Simulation summary

Calculations on Cs₂AuBr (#123) with HSE06 yield a calculated Eg^dir of 3.280 eV.

With r2SCAN, we obtain for AgZnSbO₄ (#82) a calculated Eg^dir of 1.092 eV.

With PET-OMAD-S (machine-learned potential), we obtain for YScO₄ (#8) (at 9 GPa) an atomic volume of 11.0 Å^3/atom.

Calculations on D0a NbNi₃ (+2% uniaxial strain along [010], other dimensions held) with PET-OMAD-S (machine-learned potential) yield a lowest zone-center optical phonon frequency (negative if imaginary) of 142.2 cm-1.